TiMoSiGe (P3m1, No. 156), 3/3 SL
functional: DFT (LDA)
density of states within about 0.4 eV of the Fermi level: 0.635 states/eV per atom